{"compound": "Sn2(SO4)3", "space_group": "R-3, no. 148", "method": "r2SCAN shifted to the HSE06 gap", "refractive index at long wavelengths": 1.67, "electronic permittivity": 2.80, "refractive index at 589 nm": 1.70, "birefringence at long wavelengths": 0.009, "birefringence at 589 nm": 0.009, "Abbe number": 40}
{"compound": "Na2CeNdSe4", "space_group": "P2/m, no. 10", "method": "r2SCAN+rVV10", "nearest neighbours (Nd–Se) [Å]": 2.96, "nearest neighbours (Ce–Se) [Å]": 2.97, "nearest neighbours (Na–Se) [Å]": 3.04}
{"compound": "CaZr3N4", "space_group": "P6_3/mmc, no. 194", "method": "DFT (r2SCAN)", "volume [Å³/atom]": 12.6}
{"compound": "Ti6PtAl2", "space_group": "P-62m, no. 189", "method": "DFT (r2SCAN)", "nearest neighbours (Ti–Pt) [Å]": 2.57, "nearest neighbours (Ti–Al) [Å]": 2.76}
{"compound": "K2CaCdBi2", "space_group": "Ibam, no. 72", "method": "r2SCAN+rVV10", "electron mass (along c) [m_e]": 0.11, "electron mass (along b) [m_e]": 0.16, "electron mass (along a) [m_e]": 0.16}
{"compound": "phenacite (Be2SiO4)", "method": "DFT (r2SCAN)", "field gradient Vzz (Si) [×10²¹ V/m²]": 0.81, "field gradient's asymmetry (Si)": 0.42}
{"compound": "Na2S5", "space_group": "Pba2, no. 32", "method": "r2SCAN+SOC", "r2SCAN gap with the coupling [eV]": 1.73}
{"compound": "cubic Rb3Bi", "method": "r2SCAN+rVV10", "shear modulus [GPa]": 6.5, "Young's modulus [GPa]": 16.6, "Poisson ratio": 0.28, "density [g/cm³]": 4.40, "hydrostatic bulk modulus [GPa]": 12.5, "universal anisotropy index": 4.7, "experiment": "density 4.27 g/cm³ (cubic, X-ray density)"}
{"compound": "Sc5Mg2Rh2Ag", "space_group": "P4/mbm", "method": "DFT (r2SCAN)", "resistivity times mean free path along worst axis [×10⁻¹⁶ Ω m²]": 29.3}
{"compound": "LiY4BiS8", "space_group": "R3m", "method": "r2SCAN+rVV10", "energy of formation [eV/atom]": -1.92}
{"compound": "ZnSnSbP", "space_group": "I2_12_12_1, no. 24", "method": "r2SCAN+rVV10", "volume [Å³/atom]": 26.5}
{"compound": "MoNi2B4", "space_group": "Immm, no. 71", "method": "DFT (r2SCAN)", "elastic constant (C11) [GPa]": 562, "elastic constant (C12) [GPa]": 174, "elastic constant (C13) [GPa]": 165, "elastic constant (C22) [GPa]": 470, "elastic constant (C23) [GPa]": 188, "elastic constant (C33) [GPa]": 561}
{"compound": "Rb2NaTmCl6", "space_group": "Fm-3m, no. 225", "method": "r2SCAN+rVV10 shifted to the HSE06 gap", "onset of direct absorption at 10 per μm [eV]": 6.94, "direct absorption at 589 nm [per μm]": 0.00, "efficiency of an ideal solar cell 0.5 μm thick by direct absorption [%]": 0.0}
{"compound": "Sr2MgGa3Sn4", "space_group": "P-4m2, no. 115", "system": "119Sn Mössbauer spectroscopy", "method": "DFT (r2SCAN)", "mean isomer shift against CaSnO3 or SnO2 [mm/s]": 2.14}
{"compound": "K5Cd3F12", "space_group": "P-62m, no. 189", "method": "hybrid DFT (HSE06)", "calculated band gap [eV]": 0.00}
{"compound": "CuAuSb3", "space_group": "P-6c2, no. 188", "method": "DFT (r2SCAN)", "permittivity at 633 nm (ε1)": -23, "permittivity at 633 nm (ε2)": 18}